DFT results

We ran PBEsol on the Ta2WMn (110) surface in Fm-3m, No. 225 (8.8 Å thick film) and found that its density of states within about 0.2 eV of the Fermi level is 0.882 states/eV per atom, its spin polarisation near the Fermi level is -7.34 % and its largest spin moment on one atom is 1.955 μB.
When the WMo2Ge6 (010) surface in Immm, No. 71 (16.4 Å thick film) is calculated with MS1, the density of states within about 0.2 eV of the Fermi level is 0.471 states/eV per atom.
We ran v2-sregTM on TlSe-type InGaSe2 and found that its density of states within about 0.2 eV of the Fermi level is 0.093 states/eV per atom.
We ran r2SCAN+rVV10 on Cu2Sn3 in P6_3/mmc, No. 194 and found that its density of states within about 0.2 eV of the Fermi level is 0.379 states/eV per atom.
We ran PBEsol on the Nb2Au (100) surface in P4/nmm, No. 129 (6.7 Å thick film) and found that its density of states within about 0.2 eV of the Fermi level is 1.128 states/eV per atom.
When PtPdIn in C2/m, No. 12 is calculated with HSE06, the density of states within about 0.2 eV of the Fermi level is 0.239 states/eV per atom.
We ran LDA on a slab cut parallel to the (0001) plane of Pt3Au2 (parent-cubic {111} orientation, with a thickness of about 12 Å) and found that its density of states within about 0.2 eV of the Fermi level is 1.140 states/eV per atom.
We ran r2SCAN on the V5Cr4Ni (101) surface in P4/mmm, No. 123 (5.7 Å thick film) and found that its density of states within about 0.2 eV of the Fermi level is 0.987 states/eV per atom.
We ran r2SCAN on the (001) surface of RuIrCu in P4/nmm (10.8 Å film) and found that its density of states within about 0.2 eV of the Fermi level is 0.999 states/eV per atom.
When AgCu6 in Immm is calculated with LDA, the density of states within about 0.2 eV of the Fermi level is 0.269 states/eV per atom.
We ran r2SCAN on the Y3RuAl3Sn2 (10-10) surface in P-62m, No. 189 (18.6 Å thick film) and found that its density of states within about 0.2 eV of the Fermi level is 0.405 states/eV per atom.
When the SrPdAgAs2 (100) surface in P4/nmm, No. 129 (8.8 Å thick film) is calculated with MS-B86bl, the density of states within about 0.2 eV of the Fermi level is 0.339 states/eV per atom.
When the Ni7In3 (010) surface in C2/m, No. 12 (3.8 Å thick film) is calculated with BLYP (remark: doubtful: the average over energy may be far from the value at the Fermi level itself, and can even change the other way), the density of states within about 0.2 eV of the Fermi level is 1.296 states/eV per atom.
We ran PBEsol on the (001) surface of YZr5In6 in Immm (6.7 Å film) and found that its density of states within about 0.2 eV of the Fermi level is 1.304 states/eV per atom.
When the Mg3Y4Bi (10-10) surface in R-3m, No. 166 (7.7 Å thick film) is calculated with r2SCAN+SOC, the density of states within about 0.2 eV of the Fermi level is 1.056 states/eV per atom.
We ran PBEsol on the HfNi2Cu (100) surface in I4/mmm, No. 139 (5.6 Å thick film) and found that its density of states within about 0.2 eV of the Fermi level is 0.915 states/eV per atom.
When the MnRh6Al5 (010) surface in Cmmm, No. 65 (12.6 Å thick film) is calculated with HSE06, the density of states within about 0.2 eV of the Fermi level is 0.218 states/eV per atom, the spin polarisation near the Fermi level is -1.51 % and the largest spin moment on one atom is 4.196 μB.
When Zr2InAl in P4/mmm is calculated with PBEsol, the density of states within about 0.2 eV of the Fermi level is 0.737 states/eV per atom, the mean Fermi velocity is 3.868 10⁵ m/s, the shear modulus (Hill average) is 54.66 GPa, the Young's modulus (Hill average) is 140.0 GPa, the elastic constant C11 is 173.4 GPa and the elastic constant C12 is 74.24 GPa.
We ran HSE06 on the Y3Co2Sn3 (010) surface in C2/m, No. 12 (8.6 Å thick film) and found that its density of states within about 0.2 eV of the Fermi level is 0.493 states/eV per atom.
When the LaYBi (001) surface in I4/mmm, No. 139 (8.9 Å thick film) is calculated with r2SCAN+SOC, the density of states within about 0.2 eV of the Fermi level is 0.934 states/eV per atom.
We ran HISS on the Ta5Ru3 (110) surface in P4/mmm, No. 123 (9.0 Å thick film) and found that its density of states within about 0.2 eV of the Fermi level is 0.574 states/eV per atom.
We ran r2SCAN+D3(BJ) on BaPtBi3 in Pmn2_1, No. 31 and found that its density of states within about 0.2 eV of the Fermi level is 0.450 states/eV per atom.
We ran rev-vdW-DF2 on the PtAg2Cu4 (11-20) surface in R3m, No. 160 (4.1 Å thick film) and found that its density of states within about 0.2 eV of the Fermi level is 0.566 states/eV per atom.
We ran HSE06 on Mn2CrGeN in I4/mcm, No. 140 and found that its density of states within about 0.2 eV of the Fermi level is 0.242 states/eV per atom, its spin polarisation near the Fermi level is -22.99 % and its largest spin moment on one atom is 2.983 μB.
We ran optPBE-vdW on V3Mn2Co in P4/mmm, No. 123 and found that its density of states within about 0.2 eV of the Fermi level is 0.736 states/eV per atom, its spin polarisation near the Fermi level is 46.10 % and its largest spin moment on one atom is 1.046 μB.
We ran MS1 on YAu2Ga2 in P4/nmm, No. 129 and found that its density of states within about 0.2 eV of the Fermi level is 0.438 states/eV per atom.
We ran PBEsol on a (100) film of Zr2PdNi2 (about 10 Å thick (on the ordered crystal's own axes), with Fe for the outermost Ni) and found that its density of states within about 0.2 eV of the Fermi level is 1.006 states/eV per atom, its spin polarisation near the Fermi level is -20.03 % and its largest spin moment on one atom is 1.988 μB.
When TaReSi in P-62m, No. 189 is calculated with r2SCAN, the density of states within about 0.2 eV of the Fermi level is 0.621 states/eV per atom.
We ran HSE06 on the (010) surface of AuAg4Al in Cmmm (12.5 Å film) and found that its density of states within about 0.2 eV of the Fermi level is 0.255 states/eV per atom.
We ran PBEsol on the VCrIrSi (110) surface in F-43m, No. 216 (4.1 Å thick film) (remark: doubtful) and found that its density of states within about 0.2 eV of the Fermi level is 0.780 states/eV per atom, its spin polarisation near the Fermi level is -29.34 % and its largest spin moment on one atom is 2.094 μB.
When the Y2SiSe (11-20) surface in R-3m, No. 166 (8.1 Å thick film) is calculated with HSE06, the density of states within about 0.2 eV of the Fermi level is 0.157 states/eV per atom.
We ran r2SCAN on the Au5Cu6Zn (001) surface in Immm, No. 71 (5.9 Å thick film) (remark: doubtful) and found that its density of states within about 0.2 eV of the Fermi level is 0.386 states/eV per atom.